Within PBE, a freestanding sheet of CrSSe is found to have a net spin moment of 0.71 μB/atom.
MnCoPd₂ (space group #47) (+0.5% uniaxial strain along [001]) was studied in WC, where its net spin moment equals 1.59 μB/atom.
Rb₂K₂Mn₃O₆ (space group #12) was studied in r2SCAN, where its net spin moment equals 0.85 μB/atom.
Within PBE+U, BiMnPtO₅ (space group #2) is found to have a net spin moment of 0.38 μB/atom.
MoTiTe4 (space group P4/mmm) (+1.5% biaxial strain in the (001) plane, other dimensions held) was studied in vdW-DF-cx, where its net spin moment equals 0.40 μB/atom.
C14 Laves phase TiFe2 (space group P63/mmc) was studied in LDA, where its net spin moment equals 0.37 μB/atom.
Mn₃Ni₉Ga₄ (space group #123) (-1.6% biaxial strain in the (001) plane) was studied in PBE, where its net spin moment equals 0.83 μB/atom.
Within LAK, SmO (space group Fm-3m) is found to have a net spin moment of 2.97 μB/atom.
Within PW91, Co₂AgCu₂ (space group #166) (-1.2% biaxial strain in the (0001) plane) is found to have a net spin moment of 0.67 μB/atom.
Within PBE, a freestanding sheet of TiPbPBr is found to have a net spin moment of 0.13 μB/atom.
Within PBE+D3(BJ), WMo₂VSe₈ (space group #187) (+1.5% biaxial strain in the (0001) plane) is found to have a net spin moment of 0.07 μB/atom.
Within PBEsol, Mn₂CuZn (space group #123) (on the lattice of Mn2AuZn) is found to have a net spin moment of 0.00 μB/atom.
Within PBE+U, NaTi₂V₆O₁₃ (space group #1) is found to have a net spin moment of 0.41 μB/atom.
Within PBE+U, Li₂CoHfF₈ (space group #82) is found to have a net spin moment of 0.25 μB/atom.
In the lab, FeAlO3 (orthorhombic, Pna21) at ambient pressure shows a saturation moment per atom of 0.08 μB (powder, approximate, spontaneous magnetization per Fe). Within HSE03, FeAlO3 (space group R32) (at 2 GPa) is found to have a net spin moment of 0.00 μB/atom.
Within LDA (VWN), Fe₂PtPd (space group #65) is found to have a net spin moment of 1.59 μB/atom.